Within HSE06, the (0 1 0) As1 Mg1 P1 Si1 surface (space group Cc) (P termination above Si, from the bulk band edges) is found to have an electron affinity of 3.86 eV.
the (1 1 0) Cd1 Cu2 Se3 Si1 Te1 surface (space group Cm) (half a layer of Cd termination above Se, from the bulk band edges) was studied in r2SCAN, where its electron affinity equals 4.31 eV.
the (1 0 -1) Ca1 P7 surface (space group P21/c) (Ca termination above 2 P, from the bulk band edges) was studied in HSE06, where its electron affinity equals 3.02 eV.
Within HSE06, the (01-12) Au1 Cr1 S2 surface (space group R-3m) (S termination above AuCr, from the bulk band edges) is found to have an electron affinity of 4.23 eV.
Within HSE06, the (11-20) surface of La2ZnSnO6 (space group R-3) (ending in 2 O over O, from the bulk band edges) is found to have an electron affinity of 2.04 eV.
the (2 1 0) rock-salt NaCl surface (space group Fm-3m) (half a layer of NaCl termination above NaCl, from the bulk band edges) was studied in r2SCAN, where its electron affinity equals 1.07 eV. Measurements on NaCl (rock salt, Fm-3m) find an electron affinity of 0.5 eV (single crystal, from lowering of Na work function at Na colloids in NaCl, photoconductivity versus photoemission threshold).
Within r²SCAN+rVV10, the (0 0 1) Ba1 Cu1 Te3 Y1 surface (space group Cmcm) (half a layer of BaCuTe termination above Te, from the bulk band edges) is found to have an electron affinity of 3.64 eV.
The (100) surface of Cu2InAlSe3S (space group P1) (ending in Se over In, Se and Al, from the bulk band edges) was studied in r2SCAN, where its electron affinity equals 4.46 eV.